Compound	Case	Functional	Result
α-cristobalite SiO$_2$(101) with 4.9 Q³ silanols/nm²	C atom (in a molecule with no bond to the surface; bonded to 3 H and O; one of 3 alike) of intact adsorbed SiMe(OMe)3, at a coverage of 0.61/nm²	r²SCAN+rVV10	bond length d(C-H) 1.09 Å; bond length d(C-O) 1.44 Å; height relative to the topmost heavy atom of the surface before adsorption 1.2 Å
bare m-ZrO$_2$(-111) surface	C atom (bonded to 2 H, C and Al; C-C 1.54 Å, C-Al 1.98 Å) of intact adsorbed AlEt3, at a coverage of 0.75/nm²	r²SCAN+rVV10	bond length d(C-H) 1.10 Å; height relative to the topmost heavy atom of the surface before adsorption 2.9 Å